Computed values

thermal ALD of HfSi on Si-terminated HfSi(210) (axes b < c < a) from HfBr4, then SiH4, doses: 10 Pa for 2 s then 100 Pa for 10 s, with 5 s purges
functional: a mean-field microkinetic model on rev-vdW-DF2 (worse than guessing on published processes)
remark: this model missed its lab check; some by-products' volatility is assumed; no growth of HfSi; that may be false, as this functional puts deposition too far uphill
net Hf growth per cycle (400 °C): 0.00 atoms/nm²
net Si growth per cycle (400 °C): 0.00 atoms/nm²